First-principles data

Calculations on the carbon-hydrogen pair (C_i–H_i) in diamond cubic silicon (charge 0, spin 1/2, about C1 symmetry, nucleus: Si with 1 C at 1.89 Å and 3 Si at 2.32 to 2.43 Å, 3.15 Å from the atom with the most spin) with PBEsol on HSE06 geometries (remark: the isotropic part lacks core polarization) yield an isotropic ²⁹Si hyperfine parameter A_iso of -54.0 MHz and a silicon-29 dipolar hyperfine coupling constant (A∥ − A_iso)/2 of -1.23 MHz. Calculations on the zirconium-vacancy pair (Zr_Si–v_Si) in alpha-quartz silica [P3221] (charge state -1, total spin 1/2, approximate point group C1) with PBEsol on HSE06 geometries yield a total net spin on oxygen atoms of 1.00 electrons, a total net spin on silicon atoms of 0.01 electrons and a total net spin on zirconium atoms of -0.01 electrons. With r2SCAN, we obtain for a freestanding 0.64-nm-thick (0001)-oriented thin film of ruthenium [P63/mmc] (3 atomic planes, ordered array of 7.9 Cl adatoms per nm² on the upper surface) (remark: not checked against measurements; the adsorbed atoms are so close that they probably repel and overlap) a [E(slab + n Cl) − E(slab) − (n/2) E(Cl2)]/n without ZPE of -1.70 eV. With rev-vdW-DF2//r2SCAN+rVV10, we obtain for the reaction Cl* + H* → HCl(g) (recombinative desorption) at neighbouring atoms of two dimers in one row (Si-Cl and Sn-H) on clean Si(001)-(2×1) apart from the reaction site (2.36 nm² surface cell) (remark: r2SCAN+rVV10 missed its lab check on barriers; a state with two lone dangling bonds may have a lower, spin-polarized form; the saddle may be that of another motion) an activation barrier of 1.38 eV, an energy barrier of the reverse surface reaction, from adsorbed products of 0.00 eV and an overall activation energy, largest rise from any state to a later one, with desorption included of 1.44 eV. Calculations on a doubly H-occupied O vacancy in amorphous indium gallium oxide (In/Ga = 1/2) with HSE06 (relaxed in HSE06) (remark: a learned potential made the glass; not checked against measurements) yield a SD over sites of the vacancy-filling reaction energy per H atom, H2 gas as source, charge 0 before and 0 after filling, EF = E_CBM of 0.14 eV and a SD over sites of the vacancy-filling reaction energy per H atom, H2 gas as source, charge +2 before and 0 after filling, EF = E_CBM of 0.50 eV. With HSE06 on r2SCAN+rVV10 geometries, we obtain for a Pbcn HfO2 (111) slab in vacuum (3 cation layers) (Miller indices referred to a 4.9 × 5.7 × 5.2 Å cell, clean surface) (remark: not checked against measurements; it may have no barrier to the lower form; only metastable; the k-mesh can miss a band edge) a mean electron affinity χ of the two faces, referenced to the bulk conduction band minimum of 2.09 eV. With ωB97X-D3(BJ), we obtain for gaseous Ir(C2H4)(CO)⁻ (singlet, anion of: carbonyl(ethylene)iridium) an Ir partial atomic charge (Hirshfeld) of -0.23 e, a Hirshfeld charge of the ethene ligand of -0.41 e and a Hirshfeld partial charge on the carbonyl (CO) ligand of -0.36 e. Calculations on aluminum-site carbon in corundum (alumina) (charge +3, spin 1, about C1 symmetry, nucleus: C with 3 O at 1.29 to 1.30 Å, part of the defect, 2.84 Å from the atom with the most spin) with PBEsol on HSE06 geometries yield an A_iso(¹³C) of -0.34 MHz, an axial component b of the carbon-13 hyperfine tensor (A∥ = a + 2b) of 0.39 MHz and a net spin within the atom's Voronoi cell of 0.001 electrons. With HSE06 on r2SCAN geometries, we obtain for a Ga atom (bonded to 5 O; 2.68 Å from the defect) at an O vacancy holding two H (charge 0; as two H on metals; the missing O was bonded to 3 Ga; nearest metals Ga at 1.6 Å, Ga at 1.8 Å, Ga at 2.7 Å, Ga at 2.8 Å and Ga at 3.4 Å) in amorphous Ga2O3 (remark: such values missed their lab check; a learned potential made the glass) a ⁷¹Ga C_Q of 45.5 MHz. With PBE0-D3(BJ)/SMD//B3LYP-D4 with no outer waters, we obtain for the aqueous conversion of [Hf(H3SiO4)(OH)4(H2O)]⁻ (octahedral, singlet, ligand bound by 1 O, protonated at O ×3) to [Hf(H3SiO4)(OH)4]⁻ (trigonal bipyramidal, singlet, ligand bound by 1 O, protonated at O ×3) (balanced by liquid water; ligand, in any protonation state: silicate) (remark: not checked against measurements) a ΔG° at 25 °C of 2.6 kJ/mol. With HSE06-D3(BJ) on r2SCAN+rVV10 geometries, we obtain for one He atom interacting with a free-standing 1H-WS2 monolayer containing one V_S on its top face (at the penetration transition state) a theoretical occupied–unoccupied gap at the Brillouin-zone centre (80-atom periodic sheet) of 1.18 eV. Calculations on 180° domain wall on (100) in ferroelectric orthorhombic Pca2_1 Hf0.5Zr0.5O2 with W substituted for Hf at the wall (with the tetragonal pattern reversed and the polar layers in register, cations ordered in planes that alternate along c, charge +2, defect at (0, 0, 0) of the non-polar parent's cell, one defect per 51 Å² of wall, wall moving with oxygen crossing the cation plane) with r2SCAN+rVV10 (remark: not checked against measurements) yield a clean-wall barrier for an equal wall area of 0.112 eV.